First-principles data

amorphous InGaZnO4 with a low mass density of 4.75 g cm⁻³, Zn atom (neighbours O at 1.96, 2.00, 2.01 and 2.02 Å; nearest metal Zn at 2.87 Å; 3.45 Å from the defect) at an O vacancy holding one H (charge 0; as H on metal; the missing O was bonded to 2 In and 1 Zn; nearest metals In at 2.1 Å, Zn at 2.5 Å, In at 2.5 Å, Zn at 2.6 Å and Zn at 3.7 Å) | HSE06 on r2SCAN geometries (remark: a learned potential made the glass; this form is never the stable one in HSE06) | net s spin on the atom (in its PAW sphere): 0.002 electrons | net p spin on the atom (in its PAW sphere): 0.002 electrons | net d spin on the atom (in its PAW sphere): 0.001 electrons
amorphous In-Ga-O with In:Ga = 1:2, In atom (neighbours O at 2.04, 2.13, 2.15 and 2.21 Å; nearest metal In at 3.14 Å; 3.73 Å from the defect) with the most spin in its sphere at an O vacancy holding one H (charge 0; as H on metal; the missing O was bonded to 4 In; nearest metals In at 2.0 Å, In at 2.3 Å, In at 2.4 Å, Ga at 3.4 Å and Ga at 3.6 Å) | HSE06 on r2SCAN geometries (remark: a learned potential made the glass; it may ionize in a larger cell; this form is never the stable one in HSE06) | net s spin on the atom (in its PAW sphere): 0.125 electrons | net p spin on the atom (in its PAW sphere): 0.016 electrons | net d spin on the atom (in its PAW sphere): 0.000 electrons
non-crystalline In–Ga–Zn oxide with [In]:[Ga]:[Zn] = 1:3:6, O atom (neighbours Ga at 1.87 Å (which has 3 O), Zn at 1.88 Å (3 O), Zn at 2.10 Å (4 O), Zn at 2.23 Å (4 O); 4.03 Å from the defect) at an O vacancy holding one H (charge 0; as H on metal; the missing O was bonded to 2 Ga and 2 Zn; nearest metals Zn at 2.0 Å, Zn at 2.1 Å, Ga at 2.1 Å, Ga at 2.3 Å and Zn at 3.1 Å) | DFT-r2SCAN (remark: a learned potential made the glass; this form is never the stable one in HSE06) | net s spin on the atom (in its PAW sphere): 0.004 electrons | net p spin on the atom (in its PAW sphere): 0.065 electrons
non-crystalline In–Ga–Zn oxide with [In]:[Ga]:[Zn] = 1:4:1, O atom (neighbours Ga at 1.99 Å (which has 4 O), Zn at 2.09 Å (4 O), In at 2.17 Å (5 O), Ga at 2.24 Å (6 O), In at 2.58 Å (5 O); 2.97 Å from the defect) at an O vacancy holding one H (charge 0; as H on metal; the missing O was bonded to 1 In, 1 Ga and 1 Zn; nearest metals In at 1.9 Å, Ga at 1.9 Å, Zn at 2.3 Å, Ga at 3.5 Å and Ga at 3.7 Å) | DFT-r2SCAN (remark: a learned potential made the glass; it may ionize in a larger cell; this form is never the stable one in HSE06) | net s spin on the atom (in its PAW sphere): 0.014 electrons | net p spin on the atom (in its PAW sphere): 0.049 electrons
non-crystalline In–Ga–Zn oxide with [In]:[Ga]:[Zn] = 1:1:2, H atom (neighbours Zn at 1.63 Å (which has 3 O), Zn at 1.82 Å (3 O); nearest O at 2.77 and 2.79 Å) at an O vacancy holding one H (charge 0; as H on metal; the missing O was bonded to 1 In and 2 Zn; nearest metals Zn at 1.7 Å, Zn at 2.0 Å, In at 2.3 Å, Zn at 3.0 Å and Zn at 3.1 Å) | DFT-r2SCAN (remark: a learned potential made the glass; this form is never the stable one in HSE06) | net s spin on the atom (in its PAW sphere): 0.010 electrons
amorphous In-Zn oxide (In:Zn = 2:1), In atom (neighbours O at 1.99, 2.07 and 2.10 Å; nearest metal In at 2.99 Å; 2.8 Å from the defect) at an O vacancy holding one H (charge 0; as H on metal; the missing O was bonded to 3 In; nearest metals In at 2.1 Å, In at 2.2 Å, In at 2.8 Å, In at 2.9 Å and In at 3.5 Å) | LAK on r2SCAN geometries (remark: a learned potential made the glass; the structure isn't a minimum in HSE06; this form is never the stable one in HSE06) | net s spin on the atom (in its PAW sphere): 0.057 electrons | net p spin on the atom (in its PAW sphere): 0.062 electrons | net d spin on the atom (in its PAW sphere): 0.007 electrons
amorphous In-Zn-O with In:Zn = 1:2, H atom (neighbours Zn at 1.65 Å (which has 4 O), In at 1.85 Å (4 O); nearest O at 2.57 and 2.69 Å) at an O vacancy with one H 2.4 Å away (charge 0; as H on metal; the missing O was bonded to 2 In and 1 Zn; the metals nearest to the vacant site are In at 1.8 Å, Zn at 1.8 Å, In at 2.4 Å, In at 3.1 Å and Zn at 3.7 Å) | DFT-r2SCAN (remark: a learned potential made the glass; this form is never the stable one in HSE06) | net s spin on the atom (in its PAW sphere): 0.006 electrons